the reaction Rh(CH2CHCHCH2)(Cp)* → Rh(CH2CHCHCH)(Cp)* + H* on Rh(111) precovered with 12.7 H per nm² (1.57 nm² cell) was studied in rev-vdW-DF2 (remark: this method missed its lab check on clean surfaces' barriers; it binds differently on the clean surface), where its change in apparent activation energy relative to the clean surface, both measured from the gas phase equals 1.39 eV.